* gas-phase reaction SiF3(OPh) → SiF3 + OPh: ωB97M(2)//PBE0-D3(BJ) (remark: not checked against measurements) bond dissociation enthalpy at 298 K 445.8 kJ/mol
* HMe-amd adsorbed on Al-terminated RuAl(100), HMe-amd: N,N'-dimethylacetamidine: rev-vdW-DF2 (remark: this method missed its lab check on binding energies) harmonic free energy of adsorption at 10 Pa (200 °C) -0.41 eV, harmonic free energy of adsorption at 10 Pa (300 °C) -0.09 eV, harmonic free energy of adsorption at 10 Pa (400 °C) 0.23 eV
* gas-phase reaction Si3H8 + NH3 → SiH2(SiH3)(NH2) + SiH4: r2SCAN-D4//PBE0-D3(BJ) (remark: not checked against measurements) reaction enthalpy at 298 K -28.2 kJ/mol
* CHOH* dissociation to CH* + OH* on Si-terminated WSi2(112) (tetragonal phase): optB88-vdW//rev-vdW-DF2 (remark: not checked against measurements; the surface itself rearranges) reaction energy (each species adsorbed separately) -1.98 eV